DFT results

According to PBEsol, a neutral Si vacancy in YScSi2O7 (space group C2) (33-atom cell, from the pure elements) (remark: doubtful: the run may have ended in a false, metastable or unconverged electronic or spin state) has an E$_{form}$ of 15.7 eV.
According to PBE+D3(BJ), a cadmium substitutional on zinc in ZnTa$_2$S$_4$ (space group P-3m1) (1 in 4) has a DOS near E$_F$ (about ±0.4 eV) of 0.265 states/eV per atom.
According to PBE+D3(BJ), an ultrathin sheet of Sn$_2$VSSe$_5$ (space group Cm) (1 layer) has a DOS near E$_F$ (about ±0.2 eV) of 0.302 states/eV per atom.
According to rVV10, a nanosheet of MgSiTe3 (space group R3m) (1L) (remark: doubtful) has a work function Φ of 5.7 eV.